DFT results

Q: What does r²SCAN+U give for RbCoS2O8 in P-1?
A: The largest atomic moment is 3.05 μB, the magnetisation is 0.00 T and the lead of parallel spins over the best other order is -8 meV per magnetic atom.